DFT results

With r²SCAN, we obtain for a Zn atom (bonded to 5 O at 1.96 to 2.45 Å) in amorphous InGaZnO4 (defect-free, quenched sample 6) (remark: such values missed their lab check; a learned potential made the glass) a ⁶⁷Zn quadrupole coupling C_Q (eQV_zz/h) of 24.6 MHz and a quadrupole asymmetry parameter η of 0.67.